Computed values

crystal & symmetry & case & functional & mean atomic volume [Å³/atom] \\
\hline
Si$_{3}$Sb$_{4}$ & No. 227 & - & PBEsol & 26 \\
Cu$_{2}$CdSnS$_{2}$Se$_{2}$ & No. 5 & +0.75% isotropic strain within the (001) plane & r2SCAN & 23 \\
La$_{2}$Zn$_{3}$Cd & No. 187 & - & r2SCAN & 24 \\
InGaAlVAs$_{4}$ & No. 6 & - & MACE-MPA-0 (machine-learned potential) & 25 \\
Zr$_{2}$V$_{3}$Mn & No. 166 & - & HSE06 & 16 \\
TiCu$_{2}$Co$_{2}$ & No. 139 & - & r2SCAN & 12 \\
In$_{3}$Al$_{2}$P$_{2}$Sb$_{3}$ & No. 160 & +3% uniaxial deformation along [1$\bar{1}$00] & N12 & 29 \\
Ca$_{2}$ThTeS$_{3}$ & No. 38 & - & r2SCAN+D3(BJ)-ATM & 29 \\